Computed values

We ran DFT (r2SCAN) on a neutral Se vacancy (site 1 of 4) in Cd5ZnSe6 in R3 (24-atom cell) and found that its calculated energy separation between the highest filled and lowest empty states is 1.482 eV.